A V_S⁰ center (site 6 of 6) in TaMoS₃Te (space group Pm, #6) (simulation box of 24 atoms) was studied in r²SCAN+D3(BJ), where its mean outward relaxation of the nearest neighbours around the defect equals -0.068 angstrom and its largest displacement of a host atom equals 0.113 angstrom.

An In_Bi center (7-fold site) in BiNbO₄ (space group P1̄, #2) (substituted fraction x = 1/4) was studied in DFT (r2SCAN), where its ΔE_sub equals -0.8 eV.

PuOF (space group P4/nmm, #129) was studied in MS-B86bl, where its maximum local spin moment equals 5.015 Bohr magnetons.

Within PBEsol+SOC, a S_I center (site 3 of 6) in MgI₂ (space group P3m1, #156) (substituted fraction x = 1/24) is found to have a net spin magnetisation per cell of 0.975 Bohr magnetons, a maximum local spin moment of 0.344 Bohr magnetons and a largest single-atom μ_orb (magnitude) of 0.010 Bohr magnetons.

Within SevenNet-l3i5 (machine-learned potential), a HfZr₂Ga₂(1 0 0) slab (space group P4/mbm, #127) (10.8 Å thick) is found to have a γ_surf of 1.6 J/m^2.

IrIn₈O₈ (space group I4/mmm, #139) was studied in DFT (r2SCAN), where its density of states within about 0.4 eV of the Fermi energy equals 0.263 states/eV per atom, its spin polarization P close to the Fermi level equals -25.96 % and its maximum local spin moment equals 0.047 Bohr magnetons.

Within DFT (LDA), a V_Te⁰ center (site 2 of 2) in Sc₈Ge₃BiTe₄ (space group R3̄m, #166) (vs. pure elements, 32 atoms/cell) (remark: doubtful: it includes the strain energy of another functional's geometry) is found to have an energy of formation of 4.0 eV.

A V_O⁰ center (site 5 of 8) in Mg₃In₂SnO₈ (space group Cm, #8) (vs. pure elements, 28 atoms/cell) was studied in r²SCAN+D3(BJ)-ATM, where its energy of formation equals 4.9 eV.